Simulation summary

When tetragonal Sc₃IrRhPb (No. 99) is calculated with BEEF-vdW (remark: doubtful: it includes the strain energy of another functional's geometry), the relative energy vs. the I4/mmm ordering with 100% heteroatomic pairs is 7.024 meV per atom.